First-principles data

Crystal & Theory & Remark & Result \\
\hline
one Mo atom on suspended single-layer 1T-HfS$_2$ with a closest-spaced pair of V_S, one per face & rev-vdW-DF2 on r²SCAN+rVV10 geometries & not checked against measurements; assumes that the spin changes freely & barrier to pass through the sheet from where it lands 1.41 eV \\
one niobium atom on an unsupported, defect-free monolayer of 1H-MoS$_2$ & rev-vdW-DF2 on r²SCAN+rVV10 geometries & not checked against measurements; a trap on the path costs more to leave; assumes that the spin changes freely & barrier to pass through the sheet from where it lands 1.94 eV \\
one O atom on free-standing monolayer h-BN with a single B vacancy & r²SCAN+rVV10 & r2SCAN+rVV10 missed the one such barrier measured; a lower path may be missing; only between two bound sites, not for getting free; leaving the opening costs more & barrier to pass through the sheet from where it lands 0.49 eV \\
one Ir atom on free-standing graphene with a single C vacancy, at 4% biaxial tension & RPBE on r²SCAN+rVV10 geometries & not checked against measurements; leaving the opening costs more & barrier to pass through the sheet from where it lands 1.89 eV \\
one Mo atom on free-standing monolayer 1H-MoS2 with Re in place of one Mo & rev-vdW-DF2 on r²SCAN+rVV10 geometries & not checked against measurements; a trap on the path costs more to leave; assumes that the spin changes freely & barrier to pass through the sheet from where it lands 1.48 eV \\
one Cd atom on a free-standing h-BN sheet, one layer thick, with a 21.8° grain boundary built from 5-7 dislocation cores with B-B bonds & HSE06+rVV10 on r²SCAN+rVV10 geometries & not checked against measurements & barrier to pass through the sheet from where it lands (from above) 7.65 eV; barrier to pass through the sheet from where it lands (from below) 7.65 eV \\
one Co atom on free-standing monolayer 1H-WSe2 with a vacancy of one W and three of its Se neighbours (cut from the upper face) & RPBE on r²SCAN+rVV10 geometries & not checked against measurements; assumes that the spin changes freely; leaving the opening costs more & barrier to pass through the sheet from where it lands (from above) 0.04 eV \\
one Na atom on suspended single-layer 1T-PtS$_2$ with a closest-spaced pair of V_S, one per face & rev-vdW-DF2 on r²SCAN+rVV10 geometries & not checked against measurements; the empty opening is metastable & barrier to pass through the sheet from where it lands 2.50 eV \\